* gas-phase reaction InMe2Ph → InMe2 + Ph: a collision-limit estimate on PBE0-D3(BJ) (remark: not checked against measurements) upper limit of log10 k∞ (k∞ in s⁻¹) at 200 °C -13.7, upper limit of log10 k∞ (k∞ in s⁻¹) at 300 °C -7.9, upper limit of log10 k∞ (k∞ in s⁻¹) at 400 °C -3.9